DFT results

Formula	Space group	Case	Functional	Remark	ΔE_f [eV]
YHBrI	-	neutral V_Br in a sheet, pure-element reservoirs, 36-atom supercell	r2SCAN	-	3.92
RhYGe	Pnma, orthorhombic	neutral V_Ge, pure-element reservoirs, 24-atom supercell	PET-OMAD-S (machine-learned potential)	-	2.89
VHf3C2As2	P3m1, trigonal	neutral Vac_Hf (site 1 of 3), pure-element reservoirs, 32-atom supercell	PET-MAD-S 1.6 (machine-learned potential)	-	5.00
W5V4	I4/mmm, tetragonal	neutral vanadium-on-W antisite defect (14-fold site), 27-atom supercell, W-rich conditions	HSE06	doubtful: it includes the strain energy of another functional's geometry	0.44
HfSn3O8	Immm	neutral O vacancy (site 1 of 3), 24-atom cell, from the pure elements	r2SCAN	-	4.72
Ga2MgSe2Te2	P1, triclinic	neutral V_Te (site 2 of 2), pure-element reservoirs, 35-atom supercell	r2SCAN	-	2.38
Pd8Mn	I4/mmm, tetragonal	neutral V_Pd (next to 2 Mn and 10 Pd), 27-atom supercell, Mn-rich conditions	r2SCAN	doubtful: it includes the strain energy of another functional's geometry	1.03
MoCu2Te4	I-4, tetragonal	neutral V_Cu, pure-element reservoirs, 35-atom supercell	MACE-MPA-0 (machine-learned potential)	doubtful: it includes the strain energy of another functional's geometry	0.71
Zr7CN6	C2/m, monoclinic	neutral V_Zr (site 1 of 4), pure-element reservoirs, 42-atom supercell	r²SCAN+SOC	doubtful: it includes the strain energy of another functional's geometry	3.12
Al2Ni3PdZr2	P3m1, trigonal	neutral Ni_Al (next to 6 Ni), pure-element reservoirs, 32-atom supercell	LDA	doubtful: it includes the strain energy of another functional's geometry	1.61
NiPdCoFe	P4mm, tetragonal	neutral V_Pd, pure-element reservoirs, 32-atom supercell	PBEsol	-	1.62
Al2GaP2As	Cm, monoclinic	neutral Ga_i, pure-element reservoirs, 36-atom supercell	WC	doubtful: it includes the strain energy of another functional's geometry	3.04
Al3Pt2Ir	I4/mmm, tetragonal	neutral V_Al (next to 4 Al, 2 Ir and 6 Pt), pure-element reservoirs, 24-atom supercell	PET-OMat-S (machine-learned potential)	-	1.65
Cu2MgSr	P63/mmc, hexagonal	neutral C_i, pure-element reservoirs, 32-atom supercell	LDA	doubtful: it includes the strain energy of another functional's geometry	1.78
Ga4PdRh2Y	R-3m, rhombohedral	neutral Ga_Pd, pure-element reservoirs, 32-atom supercell	PBEsol	-	2.01
CoTeS2	R-3m	neutral Co-on-S antisite, 28-atom cell, from the pure elements	LDA	doubtful: it includes the strain energy of another functional's geometry	2.24
Zn4RhZr5	P4/mmm, tetragonal	neutral B_i, pure-element reservoirs, 40-atom supercell	r2SCAN	-	-0.24
InLa4Cl5	P-1, triclinic	neutral Cl_i, pure-element reservoirs, 30-atom supercell	PET-MAD-S 1.6 (machine-learned potential)	-	-3.77
W2YLiO8	P2/c, monoclinic	neutral W_Y, pure-element reservoirs, 48-atom supercell	r²SCAN+D3(BJ)	-	7.32
ThOs2	Fd-3m	neutral Th vacancy, 24-atom cell, Os-rich	SCAN	doubtful: it includes the strain energy of another functional's geometry	2.59
Al4NiPt3	P4/mmm, tetragonal	neutral V_Ni, pure-element reservoirs, 32-atom supercell	HSE06	doubtful: it includes the strain energy of another functional's geometry	1.08
SnSi6	C2/m, monoclinic	neutral V_Si (site 3 of 6), 42-atom supercell, Sn-rich conditions	vdW-DF-cx	doubtful: it includes the strain energy of another functional's geometry	1.64
Ru2BaBP	I4mm, tetragonal	neutral V_B, pure-element reservoirs, 25-atom supercell	HSE06	doubtful: it includes the strain energy of another functional's geometry	3.33
Al2GaP3	P63mc, hexagonal	neutral V_P (next to 3 Al and 1 Ga), pure-element reservoirs, 36-atom supercell	PBEsol	-	3.92
Al3N2P	I-4m2, tetragonal	neutral V_Al (next to 4 N), pure-element reservoirs, 54-atom supercell	r2SCAN	-	5.18
AlAu4Ba2Ge3	P-4m2, tetragonal	neutral Ba_i, pure-element reservoirs, 30-atom supercell	HSE06	doubtful: it includes the strain energy of another functional's geometry	2.83
RuCa2LiO6	P21/c, monoclinic	neutral V_Ca, pure-element reservoirs, 40-atom supercell	MACE-MPA-0 (machine-learned potential)	-	8.03
AuSrP	Pmmm, orthorhombic	neutral Au_P, pure-element reservoirs, 24-atom supercell	WC	doubtful: it includes the strain energy of another functional's geometry	0.94
In3Zn8La3	C2/m, monoclinic	neutral La_In (8-fold site), pure-element reservoirs, 28-atom supercell	optPBE-vdW	doubtful: it includes the strain energy of another functional's geometry	0.84
InAl5As5Sb	Cm	neutral Al vacancy (site 4 of 5), 36-atom cell, from the pure elements	PBEsol	doubtful	2.88
BaCrSeO6	C2	neutral Ne interstitial, 27-atom cell, from the pure elements	r2SCAN	-	0.68
SnCu8	I4/mmm, tetragonal	neutral Sn_Cu (next to 10 Cu and 2 Sn), 27-atom supercell, Cu-rich conditions	PBEsol	doubtful	0.95